First-principles data

crystal, system, theory, remark, result
amorphous Si3N4 with surface densities of 4.3 NH2 and 4.3 NH per nm², "reaction N-H* + Hf(NMe2)4 → N-Hf(NMe2)3* + HNMe2 (Hf(NMe2)4 = tetrakis(dimethylamido)hafnium) at a full inhibitor layer of 1,2,4-triazole (bound by triazole + NH2* → C2H2N3* + NH3; 3.4 per nm²), 1.16 nm² periodic slab, gas held at 10 Pa", transition-state theory on HSE06-D3(BJ)//r²SCAN+rVV10, not checked against measurements; its edge-sharing tetrahedra may be unusually reactive; no saddle was found; one patch of a glass that a learned potential made; the products lie above the transition state; the slab has a lower form; with estimated vibrations, "log10(r_net / s⁻¹) per site at 150 °C, competing reactions neglected -10.6; log10(r_net / s⁻¹) per site at 250 °C, competing reactions neglected -9.8; log10(r_net / s⁻¹) per site at 350 °C, competing reactions neglected -9.2"
amorphous SiO2 with 4.1 OH per nm², "reaction OH* + BuSH → SBu* + H2O (BuSH = butanethiol), 1.45 nm² cell, gas at 10 Pa", transition-state theory on optB88-vdW//r²SCAN+rVV10, r2SCAN+rVV10 missed its lab check on sticking probabilities; one patch of a glass that a learned potential made; the slab has a lower form, "log10(r_net / s⁻¹) per site at 150 °C, competing reactions neglected -7.2; log10(r_net / s⁻¹) per site at 250 °C, competing reactions neglected -6.1; log10(r_net / s⁻¹) per site at 350 °C, competing reactions neglected -5.3; log10(r_net / s⁻¹) per site at 450 °C, competing reactions neglected -4.7"
amorphous HfO2 film surface with an areal OH density of 6.7/nm², "reaction O-H* + Hf(MeCp)2Me2 → O-Hf(MeCp)2Me* + CH4 (Hf(MeCp)2Me2 = dimethylbis(methylcyclopentadienyl)hafnium) at a full inhibitor layer of (dimethylamino)trimethylsilane (bound by SiMe3(NMe2) + H* → SiC3H9* + C2H7N; 2.5 per nm²), less one molecule per cell,, 1.19 nm² periodic slab, gas held at 10 Pa", transition-state theory on optB88-vdW//r²SCAN+rVV10, not checked against measurements; one patch of a glass that a learned potential made; other bonds change too; with estimated vibrations, "log10(r_net / s⁻¹) per site at 150 °C, competing reactions neglected -5.2; log10(r_net / s⁻¹) per site at 250 °C, competing reactions neglected -4.5; log10(r_net / s⁻¹) per site at 350 °C, competing reactions neglected -4.2"
bare W(110) surface, "reaction MoCl5 → MoCl4* + Cl* at a full inhibitor layer of acetylacetone (enol) (bound by Hacac → C5H7O2* + ½ H2; 2.7 per nm²), less one molecule per cell,, 1.48 nm² periodic slab, gas held at 10 Pa", transition-state theory on rev-vdW-DF2//r²SCAN+rVV10, "not checked against measurements; from a constrained structure, not a true saddle; its electronic state is in doubt; other bonds change too; the product can fall back, so it assumes a further step that takes 1 s; with estimated vibrations", "log10(r_net / s⁻¹) per site at 250 °C, competing reactions neglected -0.4; log10(r_net / s⁻¹) per site at 400 °C, competing reactions neglected -0.1; log10(r_net / s⁻¹) per site at 550 °C, competing reactions neglected 0.1"
amorphous Ta2O5 film surface with an areal OH density of 4.7/nm², "reaction O-H* + MoOCl4 → O-MoCl4(OH)*, 1.27 nm² periodic slab, gas held at 10 Pa", transition-state theory on HSE06-D3(BJ)//r²SCAN+rVV10, "r2SCAN+rVV10 missed its lab check on sticking probabilities; includes a surface proton's move; one patch of a glass that a learned potential made; the product can fall back, so it assumes a further step that takes 1 s; the slab has a lower form; with estimated vibrations", "log10(r_net / s⁻¹) per site at 150 °C, competing reactions neglected -8.4; log10(r_net / s⁻¹) per site at 250 °C, competing reactions neglected -6.9; log10(r_net / s⁻¹) per site at 350 °C, competing reactions neglected -6.0; log10(r_net / s⁻¹) per site at 450 °C, competing reactions neglected -6.4"
amorphous Al2O3 film surface with an areal OH density of 7.2/nm², "reaction O-H* + Mo(NMe2)4 → O-Mo(NMe2)3* + HNMe2 (Mo(NMe2)4 = tetrakis(dimethylamido)molybdenum) at a full inhibitor layer of (dimethylamino)trimethylsilane (bound by SiMe3(NMe2) + H* → SiC3H9* + C2H7N; 2.7 per nm²), less one molecule per cell,, 1.11 nm² periodic slab, gas held at 10 Pa", transition-state theory on r²SCAN+rVV10, not checked against measurements; its electronic state is in doubt; one patch of a glass that a learned potential made; the slab has a lower form; with estimated vibrations, "log10(r_net / s⁻¹) per site at 150 °C, competing reactions neglected -6.7; log10(r_net / s⁻¹) per site at 250 °C, competing reactions neglected -6.3; log10(r_net / s⁻¹) per site at 350 °C, competing reactions neglected -6.0"
bare Cu(111) surface, "reaction [C6H6N]* + CoCp2 → C5H5* + [C6H6N]Co(C5H5) (CoCp2 = bis(cyclopentadienyl)cobalt) at a full inhibitor layer of aniline (bound by aniline → C6H6N* + ½ H2; 5.4 per nm²), 1.48 nm² periodic slab, gas held at 10 Pa", transition-state theory on optB88-vdW//r²SCAN+rVV10, "not checked against measurements; a surface atom is drawn up, over an unknown barrier; an inhibitor lifts off the surface, over an unknown barrier; from a constrained structure, not a true saddle; the final products' energy is unknown; with estimated vibrations", "log10(r_net / s⁻¹) per site at 150 °C, competing reactions neglected -28.6; log10(r_net / s⁻¹) per site at 250 °C, competing reactions neglected -23.4; log10(r_net / s⁻¹) per site at 350 °C, competing reactions neglected -19.8"
TiN(100) (clean surface), "reaction EtOH → C2H5O* + H* (by C-H scission, on the surface's metal atoms; EtOH = ethanol), 1.16 nm² periodic slab, gas held at 10 Pa", transition-state theory on rev-vdW-DF2//r²SCAN+rVV10, this method missed its lab check on sticking probabilities; assumes that the H is carried off; with estimated vibrations, "log10(r_net / s⁻¹) per site at 150 °C, competing reactions neglected -11.0; log10(r_net / s⁻¹) per site at 250 °C, competing reactions neglected -8.8; log10(r_net / s⁻¹) per site at 350 °C, competing reactions neglected -7.4; log10(r_net / s⁻¹) per site at 450 °C, competing reactions neglected -6.3"
bare Ru(0001) surface, "reaction [C5H14NSi]* + Ta(NtBu)(NMe2)3 → NMe2* + [C5H14NSi]Ta(NtBu)(NMe2)2* (Ta(NtBu)(NMe2)3 = (tert-butylimido)tris(dimethylamido)tantalum) at a full inhibitor layer of (dimethylamino)trimethylsilane (bound by SiMe3(NMe2) → SiC5H14N* + ½ H2; 1.9 per nm²), 1.57 nm² periodic slab, gas held at 10 Pa", transition-state theory on r²SCAN+rVV10, "not checked against measurements; from a constrained structure, not a true saddle; the final products' energy is unknown; with estimated vibrations", "log10(r_net / s⁻¹) per site at 150 °C, competing reactions neglected -34.5; log10(r_net / s⁻¹) per site at 250 °C, competing reactions neglected -29.2; log10(r_net / s⁻¹) per site at 350 °C, competing reactions neglected -25.6"
amorphous TiO2 with 4.1 OH per nm², "reaction HfI4 → HfI3* + I*, 1.46 nm² cell, gas at 10 Pa", transition-state theory on ωB97M-V//r²SCAN+rVV10, "r2SCAN+rVV10 missed its lab check on sticking probabilities; one patch of a glass that a learned potential made; other bonds change too; the product can fall back, so it assumes a further step that takes 1 s; with estimated vibrations", "log10(r_net / s⁻¹) per site at 150 °C, competing reactions neglected -8.7; log10(r_net / s⁻¹) per site at 250 °C, competing reactions neglected -7.1; log10(r_net / s⁻¹) per site at 350 °C, competing reactions neglected -6.1; log10(r_net / s⁻¹) per site at 450 °C, competing reactions neglected -5.4"
"OH-covered Cu2O(100) (5.6 bridging OH per nm²), a model for native Cu oxide", "reaction Ru(EtCp)(dmpd) → C14H19Ru* + H* (by C-H scission; Ru(EtCp)(dmpd) = (2,4-dimethylpentadienyl)(ethylcyclopentadienyl)ruthenium), 1.43 nm² periodic slab, gas held at 10 Pa", transition-state theory on optB88-vdW//r²SCAN+rVV10, "r2SCAN+rVV10 missed its lab check on sticking probabilities; a by-product's leaving isn't counted; crowded by its periodic images; the product can fall back, so it assumes a further step that takes 1 s; with estimated vibrations", "log10(r_net / s⁻¹) per site at 150 °C, competing reactions neglected -15.3; log10(r_net / s⁻¹) per site at 250 °C, competing reactions neglected -15.2; log10(r_net / s⁻¹) per site at 350 °C, competing reactions neglected -15.2; log10(r_net / s⁻¹) per site at 450 °C, competing reactions neglected -15.1"
AlN(0001) with three NH2 and one NH3 per four surface Al atoms, "reaction Mo(C6H6)2 → Mo(C6H6)* + C6H6, 1.00 nm² periodic slab, gas held at 10 Pa", transition-state theory on HSE06-D3(BJ)//r²SCAN+rVV10, "r2SCAN+rVV10 missed its lab check on sticking probabilities; a lower path may exist; a structure isn't fully relaxed; an upper limit; from a constrained structure, not a true saddle; its electronic state is in doubt; the polar slab has an unscreened field; with estimated vibrations", "log10(r_net / s⁻¹) per site at 150 °C, competing reactions neglected -22.2; log10(r_net / s⁻¹) per site at 250 °C, competing reactions neglected -18.0; log10(r_net / s⁻¹) per site at 350 °C, competing reactions neglected -15.2; log10(r_net / s⁻¹) per site at 450 °C, competing reactions neglected -13.1"